Simulation summary

At the DD-PBE0 on HSE06 geometries level, the Ti–Al complex (TiHf–AlHf) in monoclinic HfO$_2$ (charge 0, spin 1/2, about C1 symmetry, nucleus: Hf with 7 O at 2.04 to 2.26 Å, 3.65 Å from the atom with the most spin) (remark: a lower, rearranged state exists) shows a local spin population from Voronoi analysis of -0.001 electrons.

At the HSE06-D3(BJ)//r2SCAN+rVV10 with a CCSD(T) cluster correction level, the etch step (*O)SiF3 + HF(g) + NH3(g) → *OH + NH3(g) + SiF4(g) (HF breaking the last Si-O back bond, with NH3 as the proton's relay; once the site has reacted with 2 HF) on α-cristobalite SiO2(101) with 4.9 F per nm² (1.63 nm² cell) (remark: r2SCAN+rVV10 missed its lab check on barriers; a barrierless path may exist; a higher saddle may lie on the way; the saddle covers only a later part of the step) shows an activation barrier with respect to the path's initial configuration of 0.46 eV, a transition state energy E$_{TS}$ referenced to the free reactants of -1.03 eV and an overall barrier height (greatest energy of any state above any preceding one, desorption steps included) of 1.32 eV.